Calculated properties

formula  case  functional  remark  result
amorphous SiBCN with 8% H (modelled as Si28B24N54C8H10)  reaction B-C + HF → B-F + H-C of one molecule with one B-C bond, at one 1.57 Å bond picked as typical, with the attacked B bonded to 2 N and 1 C, and the leaving C to 2 B and 2 Si at angles of 108°, 113° and 114° to the bond, before the molecule comes  r²SCAN+rVV10  the glass is a bond-switching model  Bader charge on B at the site of attack 2.14 e; net Bader charge on the departing C -2.72 e
B- and P-doped silica glass with B:P:Si = 3:2:14 (simulated as Si28B6P4O75)  reaction B-O + HCl → B-Cl + H-O of one molecule with one B-O bond, at one 1.35 Å bond picked as typical, with the attacked B bonded to 3 O, and the leaving O to 1 B and 1 Si at an angle of 142° to the bond, in the product  r²SCAN+rVV10  the glass is a bond-switching model  Bader charge on B at the site of attack 2.33 e; net Bader charge on the departing O -1.47 e; Bader charge on the Cl atom of the molecule -0.71 e; q_Bader(transferred H) 0.66 e
borosilicate glass with an atomic ratio B:Si = 4:15 (modeled as Si30B8O72)  reaction B-O + H2O → B-OH + H-O of one molecule with one B-O bond, at one 1.36 Å bond picked for a low transition state, with the attacked B bonded to 3 O, and the leaving O to 1 B and 1 Si at an angle of 141° to the bond, before the molecule comes  r²SCAN+rVV10  the glass is a bond-switching model  Bader charge on B at the site of attack 2.43 e; net Bader charge on the departing O -1.63 e